{"compound": "Ta₅WRu₆", "space_group": "Immm", "method": "HISS", "volume [Å³/atom]": 15.4}
{"compound": "Pd₅S", "space_group": "P1̄", "method": "GGA-PBEsol", "volume [Å³/atom]": 14.4}
{"compound": "Nb₂CrFe₃", "space_group": "P6₃/mmc", "method": "GGA-PBEsol", "volume [Å³/atom]": 12.6}
{"compound": "Ti₇Sn₄", "space_group": "R3̄m", "method": "GGA-PBEsol", "volume [Å³/atom]": 18.4}